Calculated properties

MS-B86bl gives MnFe$_{3}$B$_{4}$ (C2/c, #15) (remark: doubtful: it includes the strain energy of another functional's geometry) a formation energy of -0.37 eV atom⁻¹.
SG4 predicts that Sc$_{2}$InSe (P6$_{3}$/mmc, #194) has a formation energy of -1.04 eV atom⁻¹.
vdW-DF-cx predicts that CuSnSb (F$\bar{4}$3m, #216) has a formation energy of 0.12 eV atom⁻¹.
LDA predicts that K$_{3}$BrI$_{2}$ (Imm2, #44) (remark: doubtful: it includes the strain energy of another functional's geometry) has a formation energy of -1.67 eV atom⁻¹.
rev-vdW-DF2 predicts that Bi$_{2}$Sb$_{4}$Se$_{9}$ (P$\bar{1}$, #2) has a formation energy of -0.31 eV atom⁻¹.
PBEsol+SOC gives TaNb$_{3}$As$_{2}$P$_{2}$ (Cm, #8) (remark: doubtful: it includes the strain energy of another functional's geometry) a formation energy of -0.89 eV atom⁻¹.
r²SCAN predicts that Sn$_{7}$Ge$_{4}$C (P3m1, #156) has a formation energy of 0.40 eV atom⁻¹.
r2SCAN+D3(BJ) gives Bi$_{4}$As$_{2}$Se$_{3}$ (P$\bar{3}$m1, #164) a formation energy of -0.23 eV atom⁻¹.
PET-MAD-S 1.6 (machine-learned potential) predicts that Ga$_{3}$B$_{2}$As$_{4}$Sb (Cm, #8) has a formation energy of -0.14 eV atom⁻¹.
MACE-MPA-0 (machine-learned potential) predicts that Mn4CoPd15 (P4/mmm) has a formation energy of -0.19 eV atom⁻¹.
LAK predicts that Ca$_{2}$PdAu$_{3}$Al$_{2}$ (P3m1, #156) (remark: doubtful: it includes the strain energy of another functional's geometry) has a formation energy of -0.64 eV atom⁻¹.
HSE gives InScN$_{2}$ (P$\bar{3}$m1, #164) (P$\bar{3}$m1 ordering, 25% unlike pairs) a formation energy of -0.92 eV atom⁻¹.
r²SCAN predicts that Ti4RuAl5 (P4/mmm) has a formation energy of -0.49 eV atom⁻¹.
rev-vdW-DF2 gives CuGaP2Se6 (P-31c) a formation energy of -0.17 eV atom⁻¹.
RPA@r2SCAN gives Ru$_{2}$CuAl (P4/mmm, #123) a formation energy of -0.11 eV atom⁻¹.
PET-MAD-S 1.6 (machine-learned potential) gives InAlPSb (P$\bar{4}$m2, #115) a formation energy of -0.32 eV atom⁻¹.
r²SCAN gives Cd$_{2}$Sn$_{2}$HgTe$_{5}$ (P$\bar{1}$, #2) (P$\bar{1}$ ordering, 44% unlike pairs) a formation energy of -0.29 eV atom⁻¹.
r2SCAN+D3(BJ) gives C$_{10}$H$_{24}$P$_{2}$O$_{4}$ (C2/m, #12) (remark: doubtful: it includes the strain energy of another functional's geometry) a formation energy of -0.32 eV atom⁻¹.
BEEF-vdW predicts that La$_{2}$Mo$_{2}$C$_{3}$ (C2/m, #12) has a formation energy of -0.25 eV atom⁻¹.
GGA-PBEsol gives InSiP (R3m) a formation energy of -0.09 eV atom⁻¹.
LDA predicts that Ag$_{6}$BiAsO$_{8}$ (R3, #146) (remark: doubtful: it includes the strain energy of another functional's geometry) has a formation energy of -0.58 eV atom⁻¹.
HSE gives BaGeBr$_{6}$ (Fm$\bar{3}$m, #225) a formation energy of -1.11 eV atom⁻¹.
MACE-MPA-0 (machine-learned potential) gives Cu$_{5}$Ge (C2/m, #12) a formation energy of -0.01 eV atom⁻¹.
LDA gives PbZrPI (R3m, #160) (remark: doubtful: it includes the strain energy of another functional's geometry) a formation energy of -0.61 eV atom⁻¹.